First-principles data

B3LYP-D4/C-PCM with no outer waters run on monocation [Al(C4H5NO4)(H2O)3]⁺ in water solution, octahedral, singlet, ligand bound by 1 amine N and 2 carboxyl O; ligand, in any protonation state: L-aspartate finished: shortest bond length from Al to the ligand's carboxyl O = 1.847 Å, longest bond length from Al to the ligand's carboxyl O = 1.876 Å, bond length from Al to the ligand's amine N = 2.006 Å, shortest bond length from Al to water = 1.926 Å, longest bond length from Al to water = 1.939 Å